At the HSE06 level, orthorhombic Cu1 Sc1 Si1 in Pnma shows a theoretical band gap of 0.00 eV.

According to r²SCAN+rVV10, monoclinic ordered InSn0.5Ge0.5Te2 in P2/m has a theoretical band gap of 0.00 eV.